Mg3GeN (Pm-3m)
functional: TM
DOS within ~0.2 eV of EF: 0.562 states/eV per atom

intermetallic Ag₂ScSn (P4/mmm, No. 123)
functional: LDA
DOS within ~0.2 eV of EF: 0.590 states/eV per atom
average band velocity magnitude at EF: 5.075 10⁵ m/s

intermetallic ScTiW₄ (F-43m, No. 216), same cell size and shape as ScTiFe₄
functional: LDA (VWN)
DOS within ~0.2 eV of EF: 0.520 states/eV per atom

PbGe₃ (lead germanide) (P-4m2, No. 115), same cell size and shape as SnGe₃
functional: PBEsol
DOS within ~0.2 eV of EF: 0.098 states/eV per atom

intermetallic YPd (Cmcm, No. 63), same cell size and shape as YNi
functional: PBEsol
DOS within ~0.2 eV of EF: 0.663 states/eV per atom
average band velocity magnitude at EF: 4.652 10⁵ m/s

LaIrAl5 (P4/mmm)
functional: vdW-DF
DOS within ~0.2 eV of EF: 0.288 states/eV per atom

Zr₂NbSb (zirconium niobium antimonide) (Ama2, No. 40)
functional: r²SCAN
DOS within ~0.2 eV of EF: 1.211 states/eV per atom

Zr₃NiPdCuAl₃ (P-6, No. 174)
functional: r²SCAN
DOS within ~0.2 eV of EF: 0.547 states/eV per atom

CuAuZnPbSe₄ (I-4, No. 82)
functional: PBEsol
DOS within ~0.2 eV of EF: 0.388 states/eV per atom

Ba2CuAu (R3m), on the lattice of Ba2CuZn
functional: LDA
DOS within ~0.2 eV of EF: 0.628 states/eV per atom
average band velocity magnitude at EF: 3.763 10⁵ m/s

SrScNiAs₂ (strontium scandium nickel arsenide) (I-4m2, No. 119)
functional: HSE06
DOS within ~0.2 eV of EF: 0.528 states/eV per atom

intermetallic Pt₃Al (Pm-3m, No. 221), biaxial ε∥ = -0.8%, (110) plane
functional: r²SCAN
DOS within ~0.2 eV of EF: 0.640 states/eV per atom
average band velocity magnitude at EF: 4.057 10⁵ m/s
ΔE vs. the undeformed cell: 2.499 meV atom⁻¹
average in-plane normal stress (+ tensile, − compressive): -3.424 GPa

intermetallic NiAuCu₂ (R3m, No. 160)
functional: AM05
DOS within ~0.2 eV of EF: 0.601 states/eV per atom
average band velocity magnitude at EF: 4.914 10⁵ m/s
spin polarization near the Fermi level: -28.99 %
largest atomic spin magnetic moment: 0.313 μ_B

intermetallic LaRhIn₂ (Cmcm, No. 63)
functional: r²SCAN
DOS within ~0.2 eV of EF: 0.401 states/eV per atom

In4PSb3 (R3m), -3% biaxial strain in the (0001) plane
functional: optB86b-vdW
DOS within ~0.2 eV of EF: 0.053 states/eV per atom

CdSnAsSb (R3m, No. 160), +4.5% strain along [0001], no Poisson relaxation
functional: PBEsol
DOS within ~0.2 eV of EF: 0.104 states/eV per atom
ΔE vs. the undeformed cell: 13.16 meV atom⁻¹
uniaxial stress (tension positive): 2.841 GPa